r²SCAN run on Sm2ReC2 (Pnma, No. 62) finished: plasma frequency ωp = 2.34 eV, rms electron group velocity at EF = 3.16 ×10⁵ m/s, product of resistivity and mean free path = 31.3 ×10⁻¹⁶ Ω m², minimum plasma frequency = 2.03 eV, ωp,max = 2.65 eV, ρλ along the most favorable axis = 25.8 ×10⁻¹⁶ Ω m²
r2SCAN+U+rVV10 run on K3Na3CrBr8 (C2/m, No. 12) finished: average Bader volume per K atom = 21.4 Å³, average Bader volume per Na atom = 9.7 Å³, average Bader volume per Cr atom = 13.2 Å³, average Bader volume per Br atom = 42.0 Å³
r²SCAN run on HfZr2Cu (P4/mmm, No. 123) finished: density of states at the Fermi level with spin-orbit coupling = 0.59 per eV per atom, atomisation energy per atom including spin-orbit effects = 5.36 eV per atom
r²SCAN run on Sr2ScRh4As3 (P-4m2, No. 115) finished: 400–700 nm absorption cross section per volume of a sphere in water in the small-particle limit = 15 μm²/μm³, 700–1350 nm absorption cross section per volume of a sphere in water in the small-particle limit = 7.3 μm²/μm³
r²SCAN run on Pd8Si2Sb (C2/m, No. 12) finished: Pd 4d electron count per atom (filled states) = 9.3, centroid of the occupied Pd 4d PDOS (EF = 0) = -3.23 eV, Si 3p electron count per atom (filled states) = 2.7, centroid of the occupied Si 3p PDOS (EF = 0) = -4.67 eV, Sb 5s electron count per atom (filled states) = 1.6, centroid of the occupied Sb 5s PDOS (EF = 0) = -10.23 eV
r2SCAN+rVV10 run on Cu2Br3Cl (C2/m) finished: electron effective mass for density of states calculations = 7.4 mₑ, effective density of states in the conduction band at 300 K = 5e+20 per cm³, splitting between the lowest CB and the next like-spin CB = 0.01 eV, hole mass = 0.98 mₑ, hole density-of-states effective mass = 3.5 mₑ, hole effective density of states (Nv) at 300 K = 1.6e+20 per cm³
r2SCAN shifted to the HSE06 gap run on Na3LiH4 (Cmmm, No. 65) finished: direct optical absorption onset E_onset at 1 μm⁻¹ = 5.21 eV, calculated absorption onset relative to the band gap = 0.49 eV, direct optical absorption onset E_onset at 10 μm⁻¹ = 5.55 eV, direct absorption coefficient at 589 nm = 0.00 per μm, η_max of an ideal 0.5 μm thick solar cell (direct transitions only) = 0.0 %
r2SCAN+rVV10 shifted to the HSE06 gap run on SrYAgTe3 (P21/m, No. 11) finished: n(589 nm) at 23° from c = 3.12, n (λ = 589 nm, E at 37° to a) = 3.18, nb(589 nm) = 3.20
r²SCAN run on CrPt8 (I4/mmm, No. 139) (remark: metallic, and in good metals electrons carry most of the heat) finished: electronic thermal conductivity at 300 K from the Wiedemann–Franz law (PBEsol) = 56 W/m-K, bulk modulus divided by modulus of rigidity = 3.52, speed of sound (longitudinal) = 4.24 km s⁻¹, shear wave velocity = 1.93 km s⁻¹, average sound velocity = 2.17 km s⁻¹, θD = 262 K, theoretical minimum κL = 0.74 W/m-K
r²SCAN run on La2Rh4InGa3 (P-4m2, No. 115) finished: plasma frequency ωp = 3.79 eV, rms electron group velocity at EF = 5.07 ×10⁵ m/s, product of resistivity and mean free path = 17.9 ×10⁻¹⁶ Ω m², minimum plasma frequency = 2.88 eV, ωp,max = 4.17 eV, ρλ along the most favorable axis = 14.6 ×10⁻¹⁶ Ω m²
r²SCAN run on MgRhAuZn (Pmmm, No. 47) finished: plasma frequency ωp = 5.11 eV, rms electron group velocity at EF = 8.14 ×10⁵ m/s, product of resistivity and mean free path = 15.9 ×10⁻¹⁶ Ω m², minimum plasma frequency = 4.14 eV, ωp,max = 5.98 eV, ρλ along the most favorable axis = 10.9 ×10⁻¹⁶ Ω m²
r²SCAN run on Ba2Ca3Au2 (C2/m) finished: shear modulus μ = 9.3 GPa, Young's modulus E = 24.2 GPa, Poisson ratio = 0.30, crystallographic density Dx = 5.06 g/cm3, incompressibility K = 19.9 GPa, elastic anisotropy (universal index) = 1.0